{"compound": "reaction Co(iPr-dad)2* → Co(iPr-dad)* + iPr-dad* on Si-terminated CoSi2(111) precovered with 6.1 H per nm²", "system": "1.49 nm² cell, iPr-dad: 1,4-diisopropyl-1,4-diazabutadiene", "method": "harmonic transition-state theory on rev-vdW-DF2", "remark": "this method missed its lab check on clean surfaces' barriers; a structure isn't fully relaxed; any barrier to entering the layer is left out; may be too fast, as any rise to the separated fragments isn't counted", "log10 of the probability of reaction per impinging gas molecule at 300 °C, provided the layer does not block it": -6.6}
{"compound": "near-interface O vacancy in Si₄O₅N₂/Si(001)", "system": "0.6 Å into the Si from interface 2", "method": "HSE06", "remark": "one site in one model; shallow levels aren't counted; a nearby site is lower; a lower state of another sort isn't counted", "single stable charge state over the full range of EF in the Si gap [e]": 0.00}
{"compound": "2H-MoSe₂ (P63/mmc) substitutionally doped with iron to 6.7×10²⁰ cm⁻³ (4.17% of the molybdenum sites)", "system": "bulk layered crystal, periodic array of neutral dopants, at the undoped r2SCAN+rVV10 lattice, site symmetry mm2, no spin-orbit coupling", "method": "LAK on r2SCAN+rVV10 geometries", "remark": "not checked against measurements; another form is close in energy, and other methods may prefer it", "separation above the conduction band edge of the valley at 0.25 of the way from K to H, undoped host [eV]": 0.172, "Δ energy of the conduction valley 0.25 of the way from K to H above the CBM, doped vs. undoped [eV]": -0.032, "valence-band maximum minus the K valence-valley energy, undoped host [eV]": 0.313, "doped-minus-undoped depth of the valence valley at K below the valence band edge [eV]": 0.078}
{"compound": "4H-SiC", "system": "Au interstitial, 4H polytype, charge +2, spin 1/2, about Cs symmetry, nucleus: C with 3 Si at 1.82 to 1.83 Å and 1 Au at 2.04 Å, 3.63 Å from the atom with the most spin", "method": "r2SCAN on HSE06 geometries", "remark": "in a test radical the isotropic part was over 25% off the all-electron value", "isotropic ¹³C hyperfine coupling constant [MHz]": 9.12, "dipolar ¹³C hyperfine coupling constant T (A∥ = a_iso + 2T) [MHz]": 9.72}
{"compound": "the first intermediate in the aqueous cleavage of the Si-N bond of SiF3-NHSiH3 (a cluster model of silicon nitride) by HF", "system": "6 further explicit waters, etchant at 1 mol/L, associative path; at this point: adduct", "method": "B3LYP-D4/C-PCM", "distance between the central Si and the leaving N [Å]": 1.707}
{"compound": "titanium aluminum nitride Ti₂AlN", "space_group": "P6₃/mmc", "system": "MAX-phase structure, in tension along [2-1-10], other stresses relaxed", "method": "GGA-PBEsol", "remark": "past the first instability in r2SCAN", "tensile stress (true) at 20% extension [GPa]": 32.3, "tensile stress (true) at 22.5% extension [GPa]": 33.9, "tensile stress (true) at 25% extension [GPa]": 34.9, "tensile stress (true) at 27.5% extension [GPa]": 33.8}
{"compound": "wurtzite GaN with Ca on 16.7% of the cation sites and Si on 16.7% of the cation sites", "system": "(0001) film at 0% biaxial strain, one quasi-random Ga32Ca8Si8N48 cell", "method": "r²SCAN", "remark": "the same calculation in r2SCAN+rVV10 missed its lab check", "ε∞ perpendicular to c": 5.32, "high-frequency dielectric constant parallel to the c axis": 5.41}
{"compound": "monoclinic ZrO₂", "space_group": "P2₁/c", "system": "O self-interstitial complexed with substitutional Ge on the Zr site, charge +1, spin 1/2, about C1 symmetry, nucleus: O with 4 Zr at 2.14 to 2.28 Å, 2.79 Å from the atom with the most spin", "method": "HSE06", "¹⁷O Fermi contact term [MHz]": -4.37, "anisotropic ¹⁷O hyperfine coupling constant b (A∥ = a + 2b) [MHz]": -2.86, "¹⁷O CQ [MHz]": -0.75, "quadrupole asymmetry parameter": 0.60, "net spin within the atom's Voronoi cell [electrons]": 0.015, "s-projected spin magnetization within the atom's PAW sphere [electrons]": 0.001}
{"compound": "indium gallium oxide (amorphous, 3 In per 1 Ga)", "system": "In atom (bonded to 5 O; to 6 O without the defect; 3.61 Å from the defect) at an O vacancy (charge +2; the missing O was bonded to 2 In and 2 Ga; nearest metals Ga at 2.2 Å, Ga at 2.3 Å, In at 2.3 Å, In at 2.4 Å and Ga at 3.6 Å)", "method": "LAK on r2SCAN geometries", "remark": "such values missed their lab check, which had only other elements; a learned potential made the glass", "C_Q (e²qQ/h) of ¹¹⁵In [MHz]": 292}
{"compound": "magnesium oxide MgO", "system": "substitutional Ti on the Mg site, charge +1, 1 unpaired electron, no free-carrier scattering, 1e20 defects/cm³", "method": "r2SCAN + T-matrix and Boltzmann transport", "remark": "this method missed its lab check on dopants that give free carriers; the defect's scattering is probably a little low; leaves out scattering by the defect's spin or reorientation", "mean phonon-defect scattering rate τ⁻¹ at a frequency of 2 THz [ns⁻¹]": 0.13, "mean phonon-defect scattering rate τ⁻¹ at a frequency of 3 THz [ns⁻¹]": 0.55, "mean phonon-defect scattering rate τ⁻¹ at a frequency of 4 THz [ns⁻¹]": 1.7, "mean phonon-defect scattering rate τ⁻¹ at a frequency of 6 THz [ns⁻¹]": 26, "mean phonon-defect scattering rate τ⁻¹ at a frequency of 8 THz [ns⁻¹]": 57, "mean phonon-defect scattering rate τ⁻¹ at a frequency of 12 THz [ns⁻¹]": 110}
{"compound": "α-cristobalite SiO₂(101) surface with 4.9 single silanol groups/nm²", "system": "reaction O-H* + GeCl4 + NMe3 → O-GeCl3* + NMe3·HCl (first ligand exchange), 1.63 nm² cell", "method": "RPBE//r2SCAN+rVV10", "remark": "not checked against measurements", "coadsorption energy of the two molecules before reaction (negative when bound) [eV]": -0.01, "E_rxn (non-interacting reactants to non-interacting products) [eV]": 0.00, "ΔE_rxn (separated reactants → separated products, best site found) [eV]": -0.02, "energy of the adsorbed products relative to the separated reactants, prior to desorption [eV]": -0.30, "energy cost of releasing the product molecule from the surface into the gas phase [eV]": 0.30}
{"compound": "AlH(Me-amd) adsorbed on Al-terminated Ni2Al3(10-11)", "system": "Me-amd: N,N'-dimethylacetamidinate", "method": "optB88-vdW//rev-vdW-DF2", "remark": "the same calculation in rev-vdW-DF2 missed its lab check", "E_form using solid Al and CH₄, NH₃ and H₂ gases as references [eV]": 1.27}
{"compound": "substrate-free GeO₂ film (tetragonal rutile, P42/mnm) with (110) orientation and 6 layers of cations", "system": "2×1 cell, bare, doped with 2 Y for Ge and 1 O vacancy per 36 Å² cell, dopants in the second cation layer", "method": "r2SCAN on r2SCAN+rVV10 geometries", "remark": "the same calculation in r2SCAN+rVV10 missed its lab check", "Y segregation energy relative to the slab centre (negative if favourable) [eV per Y]": -0.050}
{"compound": "Mn_5 on clean TiC(100)", "system": "lowest form found, unreacted with the surface", "method": "RPBE", "remark": "the same calculation in r2SCAN+rVV10 missed its lab check", "energy gain per atom on clustering of isolated adatoms (positive if clustering is favorable) [eV]": 0.93, "E_(N−1) + E1 − EN (adsorbed clusters and isolated adatom) [eV]": 1.20, "mean adsorption energy per atom relative to free atoms (positive = exothermic) [eV]": 2.46, "energy to split into supported clusters of 3 and 2 atoms [eV]": 1.75}
{"compound": "amorphous phase of In-Ga-Zn-O with 2:1:2 cation stoichiometry", "system": "O atom (bonded to 3 In; 3.06 Å from the defect) at interstitial H (charge -1; as a hydroxyl; nearest metals Zn at 2.6 Å, In at 2.6 Å, In at 2.9 Å, In at 2.9 Å and In at 3.0 Å)", "method": "r²SCAN", "remark": "such values missed their lab check; a learned potential made the glass; it may ionize in a larger cell; metals trap two of the electrons, and in HSE06 such forms are almost never as stable as charge +1", "¹⁷O QCC (C_Q) [MHz]": 5.50, "η (EFG)": 0.18}
{"compound": "a-SiOₓ (x = 1.5, Si₄₄O₆₆ model)", "system": "one triplet O2 molecule", "method": "rev-vdW-DF2 on r2SCAN+rVV10 geometries", "remark": "not checked against measurements; the glass is a bond-switching model; the search can miss sites where the gas takes an electron or reacts", "dissolution energy at the most favourable site (referenced to the free gas, negative for binding, 5-cell median) [eV]": -0.24}